Computed values

At the DFT (PBEsol) level, Hf3V3Al6C10 (space group P-3m1) (-2.25% biaxial strain in the (0001) plane, other dimensions held) shows an average DOS within approximately ±0.4 eV of the Fermi level of 0.223 states/eV per atom, a strain-induced change in total energy of 21.57 meV/atom and a half-trace of the in-plane stress tensor (compression negative) of -14.58 GPa. At the DFT (PBE) level, monoclinic Ni3Co2Si10 (space group C2/m, No. 12) (biaxially strained by +1% in the (001) plane) shows an average DOS within approximately ±0.4 eV of the Fermi level of 0.193 states/eV per atom, a strain-induced change in total energy of 2.020 meV/atom and a half-trace of the in-plane stress tensor (compression negative) of 2.351 GPa. According to r2SCAN meta-GGA, trigonal VTaCN (space group P31m, No. 157) (ε_[11-20] = -1.5%, uniaxial) has an average DOS within approximately ±0.4 eV of the Fermi level of 0.597 states/eV per atom, a strain-induced change in total energy of 3.608 meV/atom and a σ_uniaxial (tensile > 0) of -7.506 GPa. At the optB88-vdW level, monoclinic NbWTe4 (space group P21/m, No. 11) shows an average DOS within approximately ±0.4 eV of the Fermi level of 0.514 states/eV per atom. At the DFT (PBE) level, hexagonal CuSe shows an average DOS within approximately ±0.4 eV of the Fermi level of 0.381 states/eV per atom. At the rev-vdW-DF2 level, trigonal Sn2ReMoSe8 (space group P3m1, No. 156) (lattice parameters set to MoReSn2S8 values) shows an average DOS within approximately ±0.4 eV of the Fermi level of 0.502 states/eV per atom. According to SCAN, monoclinic MoW3Ge3Si5 (space group Cm, No. 8) (ε_[001] = +1.6%, uniaxial) has an average DOS within approximately ±0.4 eV of the Fermi level of 0.137 states/eV per atom. According to PBE+D3(BJ), Sn2S2SeTe (space group P3m1) (-1% uniaxial strain along [0001]) has an average DOS within approximately ±0.4 eV of the Fermi level of 0.262 states/eV per atom, a strain-induced change in total energy of 0.276 meV/atom and a σ_uniaxial (tensile > 0) of -0.295 GPa. According to DFT (PBEsol), cubic W2LiO4 (space group Fd-3m, No. 227) (at a pressure of 9 GPa) has an average DOS within approximately ±0.4 eV of the Fermi level of 0.368 states/eV per atom. According to DFT (PBEsol), parkerite-type Bi2Ni3S2 has an average DOS within approximately ±0.4 eV of the Fermi level of 0.394 states/eV per atom. According to vdW-DF-C09, cubic Ru3NiSi8 (space group Pm-3m, No. 221) has an average DOS within approximately ±0.4 eV of the Fermi level of 0.487 states/eV per atom. According to SCAN, LiV2O4 (space group Fd-3m) (-4.5% uniaxial strain along [001], other dimensions held) has an average DOS within approximately ±0.4 eV of the Fermi level of 0.279 states/eV per atom, a spin polarization ratio near the Fermi energy of 87.52 % and a highest spin magnetic moment among all atomic sites of 1.388 μB.